DFT results

* Cs6Lu8O12(O2)3 (P-1): r²SCAN mass per unit volume 7.02 g/cm^3, E_compound − E_competing phases 68 meV per atom, cohesive energy of the solid 5.58 eV per atom
* tetragonal Th3As4 (P4/nmm, No. 129): HSE mass per unit volume 9.11 g/cm^3, E_compound − E_competing phases 117 meV per atom
* Ag2TeCl6 (P-31m): r²SCAN+rVV10 mass per unit volume 4.16 g/cm^3, E_compound − E_competing phases 21 meV per atom, cohesive energy of the solid 2.58 eV per atom
* tetragonal TiMo2Ga (P4_2/mmc, No. 131): r²SCAN mass per unit volume 8.41 g/cm^3, cohesive energy of the solid 4.93 eV per atom, N(E_F) 1.045 per eV per atom
* tetragonal CsBa2Bi2O7 (I4/mmm, No. 139): GGA-PBEsol mass per unit volume 7.52 g/cm^3, E_compound − E_competing phases 13 meV per atom, N(E_F) 0.11 per eV per atom
* Hg3As2 (Ia-3), no spin: r²SCAN+rVV10 mass per unit volume 9.44 g/cm^3, cohesive energy of the solid 1.52 eV per atom, N(E_F) 0.144 per eV per atom
* Bi7Ga2O11 (Cc): r²SCAN+rVV10 mass per unit volume 8.98 g/cm^3, E_compound − E_competing phases 84 meV per atom, cohesive energy of the solid 4.08 eV per atom, N(E_F) 0.05 per eV per atom
* tetragonal LaNiN (P4_2/mmc, No. 131): r²SCAN mass per unit volume 7.12 g/cm^3, E_compound − E_competing phases 89 meV per atom, cohesive energy of the solid 5.41 eV per atom, N(E_F) 0.33 per eV per atom
* rhombohedral Pd3B2 (R-3c, No. 167): r²SCAN mass per unit volume 9.51 g/cm^3, E_compound − E_competing phases 103 meV per atom, cohesive energy of the solid 5.08 eV per atom, N(E_F) 0.17 per eV per atom
* PbSnTe2 (R3m): r²SCAN mass per unit volume 7.12 g/cm^3, E_compound − E_competing phases 5 meV per atom, cohesive energy of the solid 3.03 eV per atom
* rhombohedral NaY2RuIrH12 (R3m, No. 160): r²SCAN mass per unit volume 5.05 g/cm^3, E_compound − E_competing phases 7 meV per atom, cohesive energy of the solid 3.57 eV per atom
* BaPb3Fe2Nb2O12 (P42nm): r²SCAN+U mass per unit volume 7.70 g/cm^3